First-principles data

According to LDA, L12 SiNi3 (using the PtNi3 cell parameters) (remark: doubtful) has a density of electronic states g(E) within roughly 0.2 eV on either side of the Fermi level of 0.503 states/eV per atom. At the revPBE level, Fe2Ni5 (C2/m, monoclinic) ((001) in-plane biaxial strain of +1.5%) shows a density of electronic states g(E) within roughly 0.2 eV on either side of the Fermi level of 1.062 states/eV per atom, a spin polarization around the Fermi energy of -68.80 % and a maximum local spin moment of 2.712 Bohr magnetons. According to PBE, rock salt silicon carbide (Fm-3m, cubic) has a density of electronic states g(E) within roughly 0.2 eV on either side of the Fermi level of 0.150 states/eV per atom, an energy per atom referenced to form 1 in space group P63mc of 743.4 meV per atom and an average Fermi velocity of 5.212 10⁵ m/s. According to LDA, fluorite-type magnesium hydride has a density of electronic states g(E) within roughly 0.2 eV on either side of the Fermi level of 0.088 states/eV per atom.